With HSE06 on r2SCAN geometries, we obtain for SiGe (F-43m) at a substitutional V doping level of 7.3×10²⁰ cm⁻³ (Si-site dopant fraction x = 3.12%) (chemically ordered alloy, periodic neutral impurities, r2SCAN lattice of the undoped host, spin-orbit coupling neglected) (remark: not checked against measurements) a conduction band energy at the L point with respect to the CBM in the pristine host of 0.427 eV and a change with doping in the height of the L valley above the conduction band edge of 0.017 eV.
With HSE06 on r2SCAN geometries, we obtain for C-substituted AlSb (F-43m, Al-site dopant fraction 6.25%, dopant concentration 1.1×10²¹ cm⁻³) (periodic impurity array (q = 0), undoped r2SCAN+rVV10 latt. params., w/o SOC) (remark: not checked against measurements) a conduction band energy at the L point with respect to the CBM in the pristine host of 0.191 eV and a conduction valley offset ΔEΓ from the band edge (undoped host) of 0.524 eV.
With TASK on r2SCAN geometries, we obtain for GaSb (F-43m) at a substitutional O doping level of 5.5×10²⁰ cm⁻³ (Sb-site dopant fraction x = 3.12%) (supercell with periodic neutral dopants, lattice constants from r2SCAN+rVV10 for the undoped host, 3m site, no spin-orbit) (remark: not checked against measurements; another form is close in energy, and other methods may prefer it; its carriers are neither clearly free nor bound) a conduction band energy at the L point with respect to the CBM in the pristine host of 0.225 eV and an Ec(0.81 ΓX) − E_CBM in the undoped host of 0.684 eV.
Calculations on Se-substituted SiGe (F-43m, Si-site dopant fraction 6.25%, dopant concentration 1.5×10²¹ cm⁻³) (long-range-ordered alloy, periodic impurities in the neutral charge state, lattice vectors from r2SCAN before doping, defect point group -43m, SOC off) with HSE06 on r2SCAN geometries (remark: not checked against measurements; its carriers are neither clearly free nor bound) yield a conduction band energy at the L point with respect to the CBM in the pristine host of 0.426 eV.
Calculations on GaP (F-43m) with Be on 3.12% of the Ga sites (7.7×10²⁰ cm⁻³) (periodic array of neutral dopants, at the undoped r2SCAN lattice, no spin-orbit coupling) with r2SCAN meta-GGA (remark: not checked against measurements) yield a conduction band energy at the L point with respect to the CBM in the pristine host of 0.184 eV, a change with doping in the height of the L valley above the conduction band edge of -0.002 eV, a conduction valley offset ΔEΓ from the band edge (undoped host) of 0.486 eV and a doping-induced shift of the Γ valley relative to the conduction band edge of 0.005 eV.
Calculations on SiGe (F-43m) with Mg on 3.12% of the Ge sites (7.3×10²⁰ cm⁻³) (ordered alloy, periodic array of neutral dopants, at the undoped r2SCAN lattice, no spin-orbit coupling) with HSE06 on r2SCAN geometries (remark: not checked against measurements; its carriers are neither clearly free nor bound) yield a conduction band energy at the L point with respect to the CBM in the pristine host of 0.427 eV and a change with doping in the height of the L valley above the conduction band edge of 0.021 eV.
Calculations on Zr-substituted GaAs (F-43m, Ga-site dopant fraction 6.25%, dopant concentration 1.4×10²¹ cm⁻³) (periodic charge-neutral doping, pristine r2SCAN lattice constants, SOC not included) with LAK on r2SCAN geometries (remark: not checked against measurements) yield a conduction band energy at the L point with respect to the CBM in the pristine host of 0.276 eV and a change with doping in the height of the L valley above the conduction band edge of -0.087 eV.
With TASK on r2SCAN geometries, we obtain for ZnTe (F-43m) at a substitutional P doping level of 2.8×10²⁰ cm⁻³ (Te-site dopant fraction x = 1.56%) (periodic impurity array (q = 0), undoped r2SCAN+rVV10 latt. params., w/o SOC) (remark: not checked against measurements) a conduction band energy at the L point with respect to the CBM in the pristine host of 0.262 eV and a change with doping in the height of the L valley above the conduction band edge of 0.008 eV.
With TASK on r2SCAN geometries, we obtain for GaP (F-43m) with Ge on 3.12% of the Ga sites (7.7×10²⁰ cm⁻³) (periodic array of neutral dopants, at the undoped r2SCAN lattice, no spin-orbit coupling) (remark: not checked against measurements; its carriers are neither clearly free nor bound) a conduction band energy at the L point with respect to the CBM in the pristine host of 0.232 eV and a conduction valley offset ΔEΓ from the band edge (undoped host) of 0.796 eV.
With HSE06 on r2SCAN geometries, we obtain for S-substituted GaSb (F-43m, Sb-site dopant fraction 6.25%, dopant concentration 1.1×10²¹ cm⁻³) (periodic impurity array (q = 0), undoped r2SCAN+rVV10 latt. params., w/o SOC) (remark: not checked against measurements) a conduction band energy at the L point with respect to the CBM in the pristine host of 0.178 eV, a change with doping in the height of the L valley above the conduction band edge of 0.348 eV, an Ec(0.81 ΓX) − E_CBM in the undoped host of 0.527 eV and a dopant-induced change in the offset from the band edge of the conduction valley at 0.81 of the Γ–X line of 0.358 eV.
Calculations on GaSb (F-43m) at a substitutional Mg doping level of 2.7×10²⁰ cm⁻³ (Ga-site dopant fraction x = 1.56%) (periodic impurity array (q = 0), undoped r2SCAN+rVV10 latt. params., w/o SOC) with TASK on r2SCAN geometries (remark: not checked against measurements) yield a conduction band energy at the L point with respect to the CBM in the pristine host of 0.217 eV, a change with doping in the height of the L valley above the conduction band edge of -0.007 eV, an Ec(0.81 ΓX) − E_CBM in the undoped host of 0.670 eV and a dopant-induced change in the offset from the band edge of the conduction valley at 0.81 of the Γ–X line of -0.011 eV.
Calculations on GaP (F-43m) at a substitutional Si doping level of 3.9×10²⁰ cm⁻³ (Ga-site dopant fraction x = 1.56%) (periodic charge-neutral doping, pristine r2SCAN lattice constants, SOC not included) with LAK on r2SCAN geometries (remark: not checked against measurements) yield a conduction band energy at the L point with respect to the CBM in the pristine host of 0.229 eV, a change with doping in the height of the L valley above the conduction band edge of 0.011 eV and a conduction valley offset ΔEΓ from the band edge (undoped host) of 0.660 eV.